Simulation summary

Formula	Symmetry	Case	Method	Result
Sc2IrCoGa4	No. 38	under biaxial strain of +2% in the (001) plane, other dimensions fixed	r2SCAN	average nearest-neighbor distance ⟨d_NN⟩ 2.538 Å; shortest Ir–neighbor distance in the first coordination shell 2.554 Å; distance from Ir to its farthest first-shell neighbor 2.923 Å
C2Cl16Si6	No. 2	external pressure of 1.5 GPa	r²SCAN+rVV10	average volume per atom 22.1 Å³ per atom